First-principles data

Cl on O's site in amorphous In-Ga-Zn oxide (In:Ga:Zn = 1:3:6), at an O site originally bonded to In at 2.12 Å, Zn at 2.15 Å, In at 2.29 Å, In at 2.41 Å
functional: HISS
remark: a learned potential made the glass; not checked against measurements; one site in one model; includes a lasting rearrangement of the glass
transition level below conduction band (+1/-1): 0.41 eV

gas-phase reaction GaF2Cl → GaFCl + F
functional: ωB97M-V//PBE0-D3(BJ)
remark: not checked against measurements
bond dissociation enthalpy at 298 K: 498.5 kJ/mol
Gibbs energy of reaction at 298 K and 1 bar: 456 kJ/mol
Gibbs energy of reaction at 500 K and 1 bar: 427 kJ/mol
Gibbs energy of reaction at 700 K and 1 bar: 398 kJ/mol

O-vacancy defect in low-density a-InGaZnO4 (5.24 g cm⁻³), 168-atom model no. 2
functional: HISS + transition-state theory with r2SCAN prefactors
remark: a learned potential made the glass; not checked against measurements
log10 of the defect's diffusivity in cm²/s (at 100 °C, Fermi level at the conduction band minimum, with trapping at charge 0): -32.7
log10 of the defect's diffusivity in cm²/s (at 200 °C, Fermi level at the conduction band minimum, with trapping at charge 0): -25.9
log10 of the defect's diffusivity in cm²/s (at 300 °C, Fermi level at the conduction band minimum, with trapping at charge 0): -21.6
log10 of the defect's diffusivity in cm²/s (at 400 °C, Fermi level at the conduction band minimum, with trapping at charge 0): -18.5

β-Si3N4 (P63/m), Re substituting for Si (ReSi), net spin moment: 1 μB for charge +2, 2 μB for charge +1
functional: HSE06 + one-dimensional multiphonon theory
remark: other routes probably dominate; such values missed their lab check badly, and real capture can be far faster
direct multiphonon capture cross-section at 300 K (hole capture at charge +1): 5.7e-21 cm²
direct multiphonon capture cross-section at 150 K (hole capture at charge +1): 4.6e-22 cm²
direct multiphonon capture cross-section at 450 K (hole capture at charge +1): 1.7e-20 cm²
direct multiphonon capture coefficient at 300 K (hole capture at charge +1): 6.6e-14 cm³/s
activation energy of the capture cross-section near 300 K (hole capture at charge +1): 0.08 eV

surface reaction SiIN(C(CH3)(NCH(CH3)2))(CH(CH3)2)(ads) → SiN(C(CH3)(NCH(CH3)2))(CH(CH3)2)(ads) + I(ads) on NiSi(111) with Ni/Si termination
functional: r2SCAN+rVV10//rev-vdW-DF2
remark: the same calculation in rev-vdW-DF2 missed its lab check; the surface itself rearranges; the saddle has no imaginary mode on a rigid slab
activation barrier from the adsorbed reactant: 0.21 eV

interfacial Ni in the Rh(111)/SiO2(0001) coincidence interface (crystalline SiO2, α-quartz structure, O-terminated), substituting on the most compressed Rh site, one solute atom per 0.81 nm², matched at 13:4 surface cells, rotated by 13.9°, SiO2 strained by -1.5% and -1.5%
functional: r2SCAN
remark: not checked against measurements; an idealized interface, with no sites tried inside the SiO2
segregation energy from a substitutional site in bulk Rh (negative if bound): -0.50 eV

corundum (Al2O3), As substituting for Al (AsAl), defect charge of -2
functional: r2SCAN
remark: such values missed their lab check
initial-state O 1s binding-energy shift from the perfect crystal (mean over 3 atoms 2.0 Å from the defect's centre): -0.81 eV
initial-state O 1s binding-energy shift from the perfect crystal (mean over 3 atoms 2.8 Å from the defect's centre, the lower in value of 2 sorts there): -1.83 eV
initial-state O 1s binding-energy shift from the perfect crystal (mean over 3 atoms 2.8 Å from the defect's centre, the higher in value of 2 sorts there): -0.59 eV
initial-state O 1s binding-energy shift from the perfect crystal (mean over 3 atoms 4.7 Å from the defect's centre): -0.96 eV

interstitial C at the coincidence interface of Al-terminated θ-CuAl2(001) with two sheets of graphene, one solute atom per 1.08 nm², matched at 3:20 surface cells, rotated by 15°, graphene strained by 3.5% and -0.4%
functional: r2SCAN+rVV10
remark: the same calculation in r2SCAN missed its lab check; an idealized interface, with no sites tried inside the graphene; may not be fully relaxed
Rice-Wang change in the work of separation per solute atom (negative if embrittling) (solute on the graphene fracture surface): 4.95 eV
change in the work of separation per area (solute on the graphene fracture surface): 0.74 J/m²